Computed values

At the PBEsol level, NiCuAl (Cmcm) (+2.4% biaxial strain in the (010) plane) (remark: without LO-TO splitting) shows a highest optical phonon frequency at Γ of 344 cm^-1. According to r2SCAN+rVV10, SnGeSb2S5 (R3m) (remark: without LO-TO splitting) has a highest optical phonon frequency at Γ of 304 cm^-1. According to PET-OMAD-S (machine-learned potential), TaNb2MoP4 (P3m1) (remark: without LO-TO splitting) has a highest optical phonon frequency at Γ of 404 cm^-1. According to HSE06, FrRuF6 (R-3m) (remark: without LO-TO splitting) has a highest optical phonon frequency at Γ of 670 cm^-1. According to HSE12, Sc3As2S (P-3m1) (remark: without LO-TO splitting) has a highest optical phonon frequency at Γ of 300 cm^-1. According to PET-OMat-S+D3(BJ) (machine-learned potential), AgSnP (R3m) (remark: without LO-TO splitting) has a highest optical phonon frequency at Γ of 382 cm^-1. At the PBEsol level, WNi3 (P6_3/mmc) (remark: without LO-TO splitting) shows a highest optical phonon frequency at Γ of 271 cm^-1. At the r2SCAN level, Sr3CaN2F2 (R-3m) (remark: without LO-TO splitting) shows a highest optical phonon frequency at Γ of 482 cm^-1. At the r2SCAN level, ScInZnSe3 (Cmcm) (under biaxial strain of -1% in the (010) plane) (remark: without LO-TO splitting) shows a highest optical phonon frequency at Γ of 266 cm^-1. At the MACE-MPA-0 (machine-learned potential) level, LiTiPtIn (F-43m) (remark: without LO-TO splitting) shows a highest optical phonon frequency at Γ of 361 cm^-1. According to r2SCAN, ordered Ga0.8Al0.2N (I-4m2) (P = 2 GPa) (remark: without LO-TO splitting) has a highest optical phonon frequency at Γ of 792 cm^-1. According to PBEsol, Zr2Si (I4/mcm) (remark: without LO-TO splitting) has a highest optical phonon frequency at Γ of 341 cm^-1. According to PBEsol, CsZnTlF4 (I4mm) (+3% uniaxial strain along [001]) (remark: without LO-TO splitting) has a highest optical phonon frequency at Γ of 377 cm^-1. According to PET-MAD-S 1.6 (machine-learned potential), BaMg2Au2 (I4/mmm) (remark: without LO-TO splitting) has a highest optical phonon frequency at Γ of 247 cm^-1. At the PET-OMat-S (machine-learned potential) level, Hf3Ni2Ga (P4/mmm) (remark: without LO-TO splitting) shows a highest optical phonon frequency at Γ of 186 cm^-1. According to r2SCAN, ordered AlP0.25As0.5Sb0.25 (R3m) (remark: without LO-TO splitting) has a highest optical phonon frequency at Γ of 433 cm^-1.